## cubic AsB, -1% uniaxial strain along [001]
WC results
strain energy E$_{s}$: 1.156 meV per atom
axial stress under uniaxial loading (tensile positive): -2.465 GPa

## In$_{2}$O$_{4}$Sr in Pnma, no. 62, +1.2% uniaxial strain along [001]
r2SCAN+rVV10 results
strain energy E$_{s}$: 1.086 meV per atom
axial stress under uniaxial loading (tensile positive): 2.248 GPa

## S$_{5}$V$_{2}$ in P2$_{1}$/m, no. 11, +0.5% biaxial strain in the (001) plane
r2SCAN+rVV10 results
strain energy E$_{s}$: 0.325 meV per atom
average in-plane normal stress (+ tensile, − compressive): 0.519 GPa

## alpha-Ti in P6$_{3}$/mmc, no. 194, +0.5% uniaxial strain along [11-20]
MACE-MPA-0 (machine-learned potential) results
strain energy E$_{s}$: 0.096 meV per atom
axial stress under uniaxial loading (tensile positive): 0.342 GPa

## Si$_{2}$Sn in P3m1, no. 156, +1.2% biaxial strain in the (0001) plane
DFT (PBEsol) results
strain energy E$_{s}$: 2.992 meV per atom
average in-plane normal stress (+ tensile, − compressive): 1.677 GPa

## Bi$_{2}$S$_{6}$SbSc in P1, no. 1, +2.4% uniaxial strain along [001], other dimensions held
PET-OMAD-S (machine-learned potential) results
strain energy E$_{s}$: 3.063 meV per atom
axial stress under uniaxial loading (tensile positive): 1.591 GPa

## HfRh$_{9}$V$_{2}$ in P-3m1, no. 164, +1.6% biaxial strain in the (0001) plane, other dimensions held
MACE-MPA-0 (machine-learned potential) results
strain energy E$_{s}$: 12.73 meV per atom
average in-plane normal stress (+ tensile, − compressive): 8.433 GPa

## ordered Cd$_{0.25}$Hg$_{0.25}$Zn$_{0.5}$S in P-42m, no. 111, +1.8% shear strain between [110] and [001]
Hartree-Fock+SOC results
strain energy E$_{s}$: 0.920 meV per atom
shear stress: 0.666 GPa

## F$_{6}$NiSr in R-3m, no. 166, -3% biaxial strain in the (11-20) plane
MACE-MPA-0+D3(BJ) (machine-learned potential) results
strain energy E$_{s}$: 7.797 meV per atom
average in-plane normal stress (+ tensile, − compressive): -3.456 GPa

## BCo in Pnma, no. 62, +3% biaxial strain in the (010) plane
HSE06 hybrid DFT results
strain energy E$_{s}$: 22.14 meV per atom
average in-plane normal stress (+ tensile, − compressive): 15.21 GPa

## MgPb$_{5}$SSe$_{5}$ in P2/m, no. 10, +3% biaxial strain in the (001) plane
r2SCAN meta-GGA results
strain energy E$_{s}$: 10.99 meV per atom
average in-plane normal stress (+ tensile, − compressive): 2.061 GPa

## H$_{2}$HfSe in R-3m, no. 166, -3% biaxial strain in the (0001) plane, other dimensions held
r2SCAN+rVV10 results
strain energy E$_{s}$: 20.66 meV per atom
average in-plane normal stress (+ tensile, − compressive): -9.150 GPa

## NiPd$_{4}$ in I4/mmm, no. 139, +1% uniaxial strain along [110]
MEAM (force field) results
strain energy E$_{s}$: 0.422 meV per atom
axial stress under uniaxial loading (tensile positive): 0.977 GPa

## AlSc$_{2}$Zn in P4/mmm, no. 123, +1% biaxial strain in the (110) plane
PET-OMAD-S (machine-learned potential) results
strain energy E$_{s}$: 1.923 meV per atom
average in-plane normal stress (+ tensile, − compressive): 1.657 GPa

## ordered In$_{0.5}$Ga$_{0.5}$S$_{0.5}$Te$_{0.5}$ in Pm, no. 6, +1% biaxial strain in the (001) plane
DFT-LDA results
strain energy E$_{s}$: 0.781 meV per atom
average in-plane normal stress (+ tensile, − compressive): 0.488 GPa

## HfS$_{2}$Se$_{4}$Zr$_{2}$ in P3m1, no. 156, +1.5% biaxial strain in the (0001) plane
rev-vdW-DF2 results
strain energy E$_{s}$: 4.833 meV per atom
average in-plane normal stress (+ tensile, − compressive): 2.086 GPa